Computed values

Q: What does LDA give for the (001) face of manganese disulfide (MnS2) (Fd-3m, cubic) (9.3-Å-thick slab)?
A: The D(E) averaged from about 0.2 eV below to about 0.2 eV above E_F is 0.411 states/eV per atom, the spin polarization near the Fermi level is 2.64 % and the largest single-site spin moment (m_max) is 3.006 Bohr magnetons.

Task: estimate the r2SCAN result for the (110) surface of W2Mo (Cmme) (6.4 Å film).
Answer: D(E) averaged from about 0.2 eV below to about 0.2 eV above E_F 0.884 states/eV per atom

Task: estimate the PBEsol result for the (100) surface of Co4Pt2Ni (C2/m) (12.7 Å film).
Answer: D(E) averaged from about 0.2 eV below to about 0.2 eV above E_F 1.239 states/eV per atom, spin polarization near the Fermi level -67.64 % and largest single-site spin moment (m_max) 1.911 Bohr magnetons

Q: What does PBEsol give for a CoAl3(110) slab (P4/mmm, tetragonal) (3.9-Å-thick slab) (remark: doubtful)?
A: The D(E) averaged from about 0.2 eV below to about 0.2 eV above E_F is 1.075 states/eV per atom.

Q: What does PBEsol give for the (11-20) surface of Ti2N (R-3m) (7.5 Å film)?
A: The D(E) averaged from about 0.2 eV below to about 0.2 eV above E_F is 0.987 states/eV per atom.

Task: estimate the PBE+D3(BJ)-ATM+SOC result for the (10-10) face of platinum diantimonide (PtSb2) (P-3m1, trigonal) (3.5-Å-thick slab).
Answer: D(E) averaged from about 0.2 eV below to about 0.2 eV above E_F 0.967 states/eV per atom

Q: What does LDA give for the (100) surface of YNi2Ge2 (I4/mmm) (6.1 Å film) (remark: doubtful)?
A: The D(E) averaged from about 0.2 eV below to about 0.2 eV above E_F is 0.732 states/eV per atom.

Task: estimate the rev-vdW-DF2 result for a sheet of VOCl (Pmmn) (2 layers).
Answer: D(E) averaged from about 0.2 eV below to about 0.2 eV above E_F 0.783 states/eV per atom, spin polarization near the Fermi level 100 % and largest single-site spin moment (m_max) 1.872 Bohr magnetons

Task: estimate the optB88-vdW result for an alpha-iron(111) slab (4.0-Å-thick slab).
Answer: D(E) averaged from about 0.2 eV below to about 0.2 eV above E_F 1.172 states/eV per atom, spin polarization near the Fermi level -6.51 % and largest single-site spin moment (m_max) 2.942 Bohr magnetons

Q: What does PBE give for rhombohedral bismuth (R-3m, rhombohedral) (remark: doubtful)?
A: The D(E) averaged from about 0.2 eV below to about 0.2 eV above E_F is 0.075 states/eV per atom.

Q: What does PBEsol give for a D022 vanadium trialuminide(100) slab (9.4-Å-thick slab)?
A: The D(E) averaged from about 0.2 eV below to about 0.2 eV above E_F is 0.639 states/eV per atom.

Task: estimate the LDA result for an orthorhombic cobalt monophosphide(100) slab (7.5-Å-thick slab).
Answer: D(E) averaged from about 0.2 eV below to about 0.2 eV above E_F 0.617 states/eV per atom

Task: estimate the LDA result for CuSnO2 (P4mm, tetragonal) (remark: doubtful: it relaxed to a cell whose proportions differ from the given one's by over 8%).
Answer: D(E) averaged from about 0.2 eV below to about 0.2 eV above E_F 0.468 states/eV per atom and average Fermi velocity 3.320 10⁵ m/s

Q: What does r²SCAN+rVV10 give for an AuAgAl(11-20) slab (R3m, rhombohedral) (7.4-Å-thick slab)?
A: The D(E) averaged from about 0.2 eV below to about 0.2 eV above E_F is 0.280 states/eV per atom.

Q: What does PBEsol give for a C54-titanium disilicide(100) slab (4.8-Å-thick slab)?
A: The D(E) averaged from about 0.2 eV below to about 0.2 eV above E_F is 0.617 states/eV per atom.

Q: What does PBE give for ordered TiSi0.5Ge0.5 (P2/m, monoclinic)?
A: The D(E) averaged from about 0.2 eV below to about 0.2 eV above E_F is 0.594 states/eV per atom and the average Fermi velocity is 3.360 10⁵ m/s.